According to r²SCAN, ZrPdGe (space group P-62m, hexagonal) has an atomic volume of 17.2 A^3/atom.